Calculated properties

Formula, Space group, Case, Method, Remark, Result
AgSe3I, Pmna, "selenium-site sulfur (S_Se) (3-fold site), 1 of 24 replaced", r2SCAN+D3(BJ), doubtful: it includes the strain energy of another functional's geometry, substitution energy 0.00 eV
Y8Si3Te3Se, R-3m, "neutral Si vacancy, 30-atom cell", r2SCAN+D3(BJ), -, density of states within about 0.4 eV of the Fermi level 0.438 states/eV per atom